## Ca2Bi2O7 [Fd-3m, no. 227], (311) surface
r²SCAN results
γ_surf: 0.98 J/m²

## MgNiIr4Zn2 [Pmm2], (111) surface
r²SCAN results
γ_surf: 1.89 J/m²

## Na3YI2Br4 [P21/c, no. 14], (010) surface
r²SCAN results
γ_surf: 0.16 J/m²

## MgZn2Be3S6 [Pna21, no. 33], (320) surface
r²SCAN results
γ_surf: 0.55 J/m²

## Ni13OsZn6Ga4 [P1], (201) surface, no spin
r²SCAN results
γ_surf: 1.74 J/m²

## GdAl23TiSi5O48 [Pm, no. 6], (001) surface
r²SCAN results
remark: may be polar
γ_surf: 1.13 J/m²

## alumotantite (aluminum orthotantalate), (111) surface
r²SCAN results
γ_surf: 1.48 J/m²

## BaLaAlTiO6 [P4mm], (101) surface
r²SCAN results
γ_surf: 1.32 J/m²

## Y3Sc7O14 [Amm2, no. 38], (013) surface
r²SCAN results
γ_surf: 1.25 J/m²

## sulfuryl difluoride [Fmm2, no. 42], (113) surface
r2SCAN+rVV10 results
γ_surf: 0.18 J/m²

## LiSc3S4 [R-3m], (01-18) surface
r²SCAN results
γ_surf: 0.56 J/m²

## ZrTaVCo3Sn2Bi [Cm, no. 8], (310) surface, spin-restricted
r²SCAN results
remark: may be polar
γ_surf: 2.09 J/m²

## PrRu2Si2 [Fddd, no. 70], (110) surface
r²SCAN results
γ_surf: 1.64 J/m²

## Lu5Ir4Ge10 [P4/mbm, no. 127], (210) surface
r²SCAN results
γ_surf: 1.39 J/m²

## Mn2Co2Al [I4/mmm, no. 139], (105) surface
r²SCAN results
γ_surf: 2.16 J/m²

## Mg2SeS [Pnma, no. 62], (010) surface
r²SCAN results
γ_surf: 0.54 J/m²

## Ac4AsP3 [Pm-3m, no. 221], (100) surface
r²SCAN results
γ_surf: 0.62 J/m²

## Rb3YF6 [Ia-3, no. 206], (100) surface
r2SCAN+rVV10 results
γ_surf: 0.38 J/m²

## RbAcS2 [R-3m, no. 166], (0001) surface
r2SCAN+rVV10 results
γ_surf: 0.52 J/m²

## CaPoO3 [Pnma, no. 62], (001) surface
r²SCAN results
γ_surf: 0.65 J/m²

## Ni13Si3 [Im-3m], (110) surface
r²SCAN results
γ_surf: 2.39 J/m²

## W5N6 [P63/mcm, no. 193], (11-20) surface
r2SCAN+rVV10 results
γ_surf: 3.16 J/m²

## Sc2BeAs [Pmmn, no. 59], (001) surface
GGA-PBEsol results
γ_surf: 0.84 J/m²

## ScMnCo2 [Fm-3m], (331) surface
r²SCAN results
γ_surf: 2.00 J/m²

## LuHf2Pt3Sn2Bi [Cmc21, no. 36], (310) surface
r²SCAN results
γ_surf: 1.32 J/m²

## ScWO4Cl [P4/nmm, no. 129], (102) surface
r²SCAN results
γ_surf: 0.41 J/m²

## Mg4MnTaN6 [Fdd2, no. 43], (103) surface
r²SCAN results
γ_surf: 1.11 J/m²

## RbIn31 [I4/mmm, no. 139], (101) surface
r²SCAN results
γ_surf: 0.28 J/m²

## Mg38TeSe31S6 [P-6, no. 174], (21-30) surface
r²SCAN results
remark: perhaps lowered by a distortion
γ_surf: 0.76 J/m²

## Sr3Sc4O9 [R3, no. 146], (10-17) surface
r²SCAN results
γ_surf: 1.24 J/m²

## Ti4CuAu3 [Pmm2, no. 25], (120) surface
GGA-PBEsol results
γ_surf: 1.91 J/m²

## caesium tungstate [Pnma, no. 62], (010) surface
r2SCAN+rVV10 results
γ_surf: 0.33 J/m²